Simulation summary

Pnma Cr3C(001) on P41212 SiO2(100) by r2SCAN+rVV10 -> minimum interfacial distance 1.96 Å
Fm-3m Pt(110) on Pnma BiCuS2(100), fit 3 by r2SCAN+rVV10 -> minimum interfacial distance 2.31 Å, interface dipole barrier 1.17 eV